[r2SCAN+rVV10] Mo₃Ta₄ (100) (space group C2/m, no. 12), film thickness 10.1 Å (remark: doubtful: it includes the strain energy of another functional's geometry): surface energy per unit area = 3.34 J/m^2
[HSE06] PtRu₅ (11-20) (space group P-6m2, no. 187), film thickness 6.8 Å (remark: doubtful: it includes the strain energy of another functional's geometry): surface energy per unit area = 3.38 J/m^2